At the DFT-PBEsol level, the band of the Si-O stretch of O bonded to Ir and Si (mixed with the rock of CH2 bonded to two C; 2 modes per cell) at the reacting site after the step O-H* + Ir(EtCp)(cod) → O-Ir(cod)* + EtCpH (cod = 1,5-cyclooctadiene) on OH-terminated α-cristobalite SiO2(101) with 4.9 single Si-OH groups per nm² (A_cell = 1.6 nm²) (remark: such values missed their lab check in r2SCAN+rVV10; another conformer than in r2SCAN+rVV10; the product may have lower forms) shows an intensity-weighted centroid of the harmonic frequencies of 990 cm-1.